Computed values

the oxygen vacancy with an added hydrogen atom near the interface of amorphous Al2O3 deposited on β-Ga2O3(-201) (6.0 Å inside β-phase Ga2O3 from interface #1) was studied in HISS (remark: one site in one model; shallow levels aren't counted; the passivant doesn't stay bonded at the defect; its depth differs with its charge), where its preferred charge state for Fermi level at VBM (β-Ga2O3) equals 3 e and its ground-state charge q at the n-type limit (EF = CBM) of β-Ga2O3 equals 1 e.

Within HISS, interstitial H near the interface of amorphous SiO2 on β-Ga2O3(-201) (0.1 Å into the β-Ga2O3 from interface 2, bonded to 1 O at charge +1, bonded to 1 Ga at charge -1) (remark: one site in one model; shallow levels aren't counted; its depth differs with its charge) is found to have a preferred charge state for Fermi level at VBM (β-Ga2O3) of 1 e and a ground-state charge q at the n-type limit (EF = CBM) of β-Ga2O3 of -1 e.